We ran VASP (RPBE) on Ir3Au/Ru(0001) (ε = −1%, T = 130 °C, p = 10000 Pa) (remark: counted from water less hydrogen) and found that its energy of O(ads) is 1.05 eV. We ran RPBE on Cu3Ga/Ru(0001) (ε = −1%, T = 300 °C, p = 10000 Pa) (remark: counted from water less hydrogen) and found that its energy of O(ads) is 0.86 eV. We ran RPBE on Os3Pt/Os(0001), 400 °C, 100 Pa (remark: counted from water less hydrogen) and found that its energy of O(ads) is -0.20 eV. When Rh(111) at 100 °C and 100 Pa is calculated with our DFT code (PBE) (remark: counted from water less hydrogen), the energy of O(ads) is 0.68 eV. We ran our DFT code (PBE) on Cu(111) at 100 °C and 10000 Pa (remark: counted from water less hydrogen) and found that its energy of O(ads) is 0.96 eV. We ran VASP (RPBE) on Pt/Os(0001), 160 °C, 10000 Pa (remark: counted from water less hydrogen) and found that its energy of O(ads) is 1.87 eV. When Ir/Re/Ru(0001), 100 °C, 100 Pa is calculated with VASP (RPBE) (remark: counted from water less hydrogen), the energy of O(ads) is 1.52 eV. We ran RPBE on the Cu overlayer on Ir(111) at a temperature of 250 °C and a pressure of 100 Pa (remark: counted from water less hydrogen) and found that its energy of O(ads) is 0.74 eV. When −1.5% strained Os(0001) at 10 Pa and 25 °C is calculated with our DFT code (PBE) (remark: counted from water less hydrogen), the energy of O(ads) is 0.01 eV. When Ru3Os on the Os(0001) substrate at a temperature of 50 °C and a pressure of 1000 Pa is calculated with RPBE (remark: counted from water less hydrogen), the energy of O(ads) is -0.19 eV. We ran our DFT code (PBE) on Ag(111), 150 °C, 100 Pa (remark: counted from water less hydrogen) and found that its energy of O(ads) is 2.21 eV.